DFT results

## bare Co(0001) surface, surface Co atom (bonded to 9 Co, and to C of the adsorbate; level with the adsorbate-free surface's top heavy atom) beside intact adsorbed RuCp2, coverage 1.19 per nm²
RPBE ΔSCF on r2SCAN+rVV10 geometries results
remark: its lab check passed, but had no case like this; partly dissociated, with a bond stretched by over 18%; at best metastable, as a reacted form is lower; about the mean of a spin-split line
cobalt 2p3/2 core-electron binding energy shift (ΔCEBE) from the same level in the substrate: -0.20 eV